DFT results

According to r²SCAN, a free-standing 0.66 nm thick (100) film of Ta in Im-3m (4 atomic layers) has a density of states at the Fermi level of 0.788 states/(eV atom).
At the transition-state theory on r2SCAN+rVV10 level, the reaction O-[C5H13O2Si]* + Hf(MeCp)2Me(OMe) → O-Hf(MeCp)2(OMe)* + [C5H13O2Si]Me (Hf(MeCp)2Me(OMe) = methoxo(methyl)bis(methylcyclopentadienyl)hafnium) at a full inhibitor layer of trimethoxy(propyl)silane (bound by Si(nPr)(OMe)3 + H* → SiC5H13O2* + CH4O; 2.8 per nm²) on amorphous SiO2 film surface with an areal OH density of 4.1/nm² (10 Pa gas pressure, 1.45 nm² cell) (remark: not checked against measurements; from a constrained structure, not a true saddle; one patch of a glass that a learned potential made; the final products' energy is unknown; the slab has a lower form; with estimated vibrations) shows a log10 of the net rate per site in s⁻¹, ignoring competing reactions (150 °C) of -40.8, a log10 of the net rate per site in s⁻¹, ignoring competing reactions (250 °C) of -33.8 and a log10 of the net rate per site in s⁻¹, ignoring competing reactions (350 °C) of -28.9.
According to r2SCAN+rVV10, a free-standing (100) film of 5 cation layers cut from cubic (Fm-3m) HfO2 (bare, held to its symmetry) (remark: not checked against measurements; keeps its phase only while its symmetry is held) has a mean bond length of O bound to 2 cations (at the surface) of 2.03 Å, a mean Bader charge of O bound to 2 cations (at the surface) of -1.26 e, a mean bond length of O bound to 4 cations (at the surface) of 2.22 Å and a mean Bader charge of O bound to 4 cations (at the surface) of -1.33 e.
According to r²SCAN, a H–vacancy defect pair (H_i–v_Zn) in InGaZnO4 in #10 (Ga and Zn ordered in rows, charge -1, atom: O with 2 Ga at 1.85 Å and 1 Zn at 2.17 Å, 2.0 Å from the defect) has a Bader charge of O (ground state) of -1.29 e and a change in the Bader charge of O (from the perfect crystal) of 0.01 e.
According to r2SCAN+rVV10, the reaction Ti(CF3COO)4* + 4 H* (on O) → Ti vacancy holding 4 H + Ti(CF3COO)4(g) at a top Ti atom (originally bonded to 5 O) on bare (110) surface of rutile TiO2 (in-plane supercell area: 1.15 nm2) (remark: not checked against measurements; a state may be metastable; crowded by its periodic images; sensitive to the slab's thickness) has a desorption energy of the etch product of 4.21 eV.
According to HSE06, a N–Cl defect pair (N_O–Cl_O) in beta-Ga2O3 (lowest-energy configuration for each charge state) (remark: the supercell may bias an open shell's anisotropy; not checked against measurements) has a lowest principal value of the elastic dipole (positive if it expands the crystal) (charge +1, Fermi level at the valence band top) of 11.2 eV, a middle principal value of the elastic dipole (positive if it expands the crystal) (charge +1, Fermi level at the valence band top) of 15.0 eV and a highest principal value of the elastic dipole (positive if it expands the crystal) (charge +1, Fermi level at the valence band top) of 15.4 eV.
According to r²SCAN, an O atom (bonded to 1 In, 1 Ga and 1 Zn; 3.83 Å from the defect) at interstitial H (charge +1; as a hydroxyl; nearest metals Ga at 2.4 Å, In at 2.7 Å, In at 2.7 Å, Ga at 3.0 Å and Zn at 3.3 Å) in amorphous In-Ga-Zn-O (In:Ga:Zn = 1:3:2) (remark: such values missed their lab check; a learned potential made the glass; the sign means little, as η is near 1) has a quadrupole coupling C_Q of ¹⁷O of -4.33 MHz and a field-gradient asymmetry η of 1.
According to r2SCAN-D4//ωB97X-D3(BJ), the dissociative attachment process e + SiFClI2 → Cl + SiFI2⁻ in the gas phase (remark: not checked against measurements) has a thermochemical threshold energy at 0 K of 1.50 eV.
According to optB88-vdW//r2SCAN+rVV10, the reaction [C6H15O3Si]* + HfCp(NMe2)3 → NMe2* + [C6H15O3Si]Hf(C5H5)(NMe2)2* (HfCp(NMe2)3 = (cyclopentadienyl)tris(dimethylamido)hafnium) at a full inhibitor layer of trimethoxy(propyl)silane (bound by Si(nPr)(OMe)3 → SiC6H15O3* + ½ H2; 1.9 per nm²) on bare (0001) face of ruthenium (1.57 nm² periodic slab model) (remark: not checked against measurements) has a reaction energy (from the separated reactants to the adsorbed products) of 0.42 eV.
According to r²SCAN, a self-supporting film (orientation (100), thickness 1.79 nm) of NiSi2 in #225 (13 atomic layers thick, Si-terminated top and bottom, current in the [011] direction at 300 K, site-projected within atomic spheres) has a share of the ballistic conductance (layer 1 from the top, Si) of 14.0 %, a share of the ballistic conductance (layer 2 from the top, Ni) of 11.9 %, a share of the ballistic conductance (layer 3 from the top, Si) of 4.3 %, a share of the ballistic conductance (layer 4 from the top, Ni) of 7.6 %, a share of the ballistic conductance (layer 5 from the top, Si) of 4.0 % and a share of the ballistic conductance (layer 6 from the top, Ni) of 6.3 %.
At the r2SCAN+rVV10 level, single Mo atom on freestanding 1H-phase WSe2 monolayer with both Se atoms removed from each of two neighbouring columns (remark: not checked against measurements; leaving the opening costs more) shows a barrier to pass through the sheet from where it lands of 1.22 eV.
At the r2SCAN-D4//ωB97X-D3(BJ) level, the gas-phase ion-pair formation e⁻ + SiMeF3 → SiF3⁻ + CH3⁺ + e⁻ (remark: not checked against measurements) shows a thermochemical threshold energy at 0 K of 12.04 eV.
According to ωB97M-V//r2SCAN+rVV10, Mo(CO)6 adsorbed on a full inhibitor layer of 1,2,4-triazole (bound by triazole + OH* → C2H2N3* + H2O; 2.7 per nm²), less one molecule per cell, on amorphous Al2O3 film surface with an areal OH density of 7.2/nm² (1.11 nm² periodic slab model) (remark: not checked against measurements; one patch of a glass that a learned potential made; the slab has a lower form) has a molecular adsorption energy (negative if bound) of -0.68 eV.
At the LAK level, ZrPtAl in P-62m (r2SCAN structure) shows a ballistic conductance per area (across the (0001) plane) of 0.632 ×10¹⁵ S/m², a ballistic conductance per area (across the (10-10) plane) of 0.292 ×10¹⁵ S/m², a ballistic conductance per area (across the (11-20) plane) of 0.284 ×10¹⁵ S/m² and a ballistic conductance per area (across the (10-11) plane) of 0.561 ×10¹⁵ S/m².
According to r2SCAN+rVV10, a perovskite SrTiO3/BaTiO3 (110) superlattice ((m, n) = (3, 1) cation planes, stress σ = 0, SG Pm) (remark: not checked against measurements) has a share of O in the valence band edge of 0.99 and a share of Ti in the conduction band edge of 0.93.
According to r2SCAN + Landauer transport, the hcp Ru(0001) / 3 atomic planes of Ta-terminated rock-salt TaN(111) / fcc Rh(111) junction (films in order from the bottom, supercell of 4/3/4 surface cells, strained ≤ 0.3% to match, close-packed rows of each film at 30° then 30° to those of the film below) (remark: this method missed its lab check on sharp joins of pure metals; an idealized interface; it has moments that may be an artifact) has a specific resistance of 0.994 fΩ m², a mean electron reflection probability (incident from the lower Ru) of 60.7 %, a mean electron reflection probability (incident from the upper Rh) of 70.0 % and a Landauer conductance per area of 0.6571 ×10¹⁵ S/m².
At the PBE0-D3(BJ)//ωB97X-D3(BJ) level, the gas-phase dissociative electron attachment e⁻ + WOCl4(AsH3) → WCl4(AsH3) + O⁻ (remark: not checked against measurements) shows a thermochemical threshold energy at 0 K of 4.26 eV.
According to rev-vdW-DF2, O3 on the TiN(111) surface passivated by a complete layer of NH where the next N layer would be (molecularly adsorbed at 1.08 per nm²) (remark: an idealized termination; at best metastable, as a reacted form is lower in r2SCAN+rVV10; a bond of the surface opens) has a shortest bond from adsorbate O to surface Ti of 1.96 Å.
At the PBEsol on r2SCAN+rVV10 geometries level, a Pca2_1 HfO2(111) ferroelectric capacitor with Rh(111) electrodes under short-circuit boundary conditions (6 cation layers thick, fcc Rh strained to match the film, abrupt interfaces, single domain, polarization referenced to cubic fluorite) (remark: the same calculation in r2SCAN+rVV10 missed its lab check; includes any change in the interface's bonding) shows a change in the electron barrier on polarization switching (pointing away from the electrode minus toward it) of -0.11 eV.
According to HSE06 ΔSCF on r2SCAN geometries, the O atom (of those within 4 Å) whose 1s level changes most at an O vacancy (charge 0) in amorphous Ga-Zn oxide (Ga:Zn = 2:1) (remark: not checked against measurements; a learned potential made the glass; some sites include a lasting rearrangement of the glass) has a core-level O 1s binding-energy shift (relative to its element's mean in the defect-free film, mean over 6 sites) of -0.50 eV, a core-level O 1s binding-energy shift (relative to its element's mean in the defect-free film, lowest of 6 sites) of -1.42 eV, a core-level O 1s binding-energy shift (relative to its element's mean in the defect-free film, highest of 6 sites) of 0.29 eV and a scatter (1σ) of the core-level O 1s binding-energy shift (over 6 sites) of 0.69 eV.
At the r2SCAN+rVV10 level, a Mo atom (bonded to 6 C) of intact adsorbed Mo(CO)6 on bare Si(100), with buckled dimers (p(2×2)) (coverage 0.85 per nm²) (remark: at best metastable, as a reacted form is lower) shows a shortest bond length Mo-C of 1.94 Å, a longest bond length Mo-C of 2.16 Å and a height above the adsorbate-free surface's top heavy atom of 3.0 Å.
According to HSE06 (partly with r2SCAN force constants) + T-matrix and Boltzmann transport, an Er substitutional on Si in zinc-blende GeSi (1×10²⁰ cm⁻³ of off-center erbium in the +1 charge state, ordered host model, no scattering by free electrons or holes) (remark: the same calculation in r2SCAN missed its lab check on dopants that give free carriers; rough, as its electronic state depends on the k-points; the real, disordered material conducts heat much less well) has a mean phonon-defect scattering rate (0.5 THz) of 0.13 ns⁻¹, a mean phonon-defect scattering rate (1 THz) of 6.6 ns⁻¹, a mean phonon-defect scattering rate (1.5 THz) of 66 ns⁻¹, a mean phonon-defect scattering rate (2 THz) of 62 ns⁻¹, a mean phonon-defect scattering rate (3 THz) of 150 ns⁻¹ and a mean phonon-defect scattering rate (4 THz) of 120 ns⁻¹.
At the r2SCAN ΔSCF on r2SCAN+rVV10 geometries level, an O atom (bonded to H and C, and to Ta of the surface) of intact adsorbed acetic acid on clean cubic TaN(100) in a distorted geometry (at a coverage of 0.65/nm²) (remark: not checked against measurements; the thin slab distorts; the surface is metastable, as it has a lower form; the slab is probably too thin, so it may be 0.4 eV off; at best metastable, as a reacted form is lower) shows a core-level O 1s binding-energy shift (relative to O bonded to H and C in gaseous AcOH, after adding the adsorbate-free surface's work function) of -3.20 eV, an initial-state part of the O 1s shift (relative to O bonded to H and C in gaseous AcOH, after adding the adsorbate-free surface's work function) of 0.00 eV and a final-state (screening) part of the O 1s shift (relative to O bonded to H and C in gaseous AcOH, after adding the adsorbate-free surface's work function) of -3.20 eV.
At the a collision-limit estimate on ωB97M(2)//PBE0-D3(BJ) with Lindemann falloff level, the gas-phase reaction AlH(CH3)Br → AlH(CH3) + Br (remark: not checked against measurements) shows a log10 of an upper bound on the rate constant in s⁻¹ (300 °C, in 100 Pa of N2) of -23.9.
At the LDA level, wurtzite-structure AlN containing 12.5 at.% calcium and 12.5 at.% tin relative to total cations (fully relaxed, single Al36Ca6Sn6N48 SQS) (remark: not checked against measurements) shows a lattice constant a of 3.217 Å and a lattice constant c of 5.109 Å.
According to r2SCAN with HSE06 band edges, Al on Ba's site in rhombohedral BaTiO3 in R3m (with the pure elements as reservoirs) (remark: not checked against measurements) has a formation energy with Fermi level in mid gap of 2.06 eV and a most stable charge with Fermi level in mid gap of 1 e.
According to r2SCAN-D4//ωB97X-D3(BJ), the gas-phase dissociative electron attachment e⁻ + ZnMe(CH2SiMe3) → ZnMe + CH2SiMe3⁻ (remark: not checked against measurements) has a thermochemical threshold energy at 0 K of 2.30 eV.
At the a collision-limit estimate on ωB97M(2)//PBE0-D3(BJ) level, the gas-phase reaction Ca(triaz)2 → Ca(triaz) + triaz (triaz: 1,3-diisopropyltriazenido) (remark: not checked against measurements) shows a log10 of an upper bound on the high-pressure rate constant in s⁻¹ (200 °C) of -25.9, a log10 of an upper bound on the high-pressure rate constant in s⁻¹ (300 °C) of -17.7 and a log10 of an upper bound on the high-pressure rate constant in s⁻¹ (400 °C) of -12.0.
According to ωB97M-V//ωB97X-D3(BJ), gas-phase PF3 elimination from Ni(CO)3(PF3)⁻ yielding Ni(CO)3⁻ (remark: not checked against measurements) has a dissociation energy at 0 K of 0.32 eV.
At the rev-vdW-DF2 level, Mo(cyclo[CCHCHCHCHCH]) adsorbed on Si-terminated tetragonal MoSi2(112) precovered with 9.7 Si per nm² (periodic surface cell of 1.24 square nanometres) (remark: the surface itself rearranges; the layer rearranges into a lower form than its reference) shows a shortest bond from adsorbate Mo to surface Si of 2.49 Å, a shortest bond from adsorbate Mo to surface Mo of 3.15 Å, a shortest bond from adsorbate C to surface Si of 1.91 Å, a Mo-C bond length within the adsorbate of 2.43 Å and a longest C-C bond length within the adsorbate of 1.43 Å.
At the ωB97M-V//ωB97X-D3(BJ) level, the gas-phase dissociation IrO2Br2⁻ → IrO2Br⁻ + Br (remark: not checked against measurements; unsure, as CCSD(T) disagrees) shows a dissociation energy at 0 K of 2.29 eV.
At the harmonic transition-state theory on optB88-vdW//rev-vdW-DF2 level, the bond scission of adsorbed CHCHCHCHC(C)O that gives CCHCHCHC(C)O* and H* on iridium (211) (remark: the same calculation in rev-vdW-DF2 missed its lab check on barriers) shows a log10 of the forward rate constant in s⁻¹ (200 °C) of 4.6, a log10 of the forward rate constant in s⁻¹ (300 °C) of 6.0, a log10 of the forward rate constant in s⁻¹ (400 °C) of 7.0 and a log10 of the backward rate constant in s⁻¹ (300 °C, per site at unit coverages) of 4.5.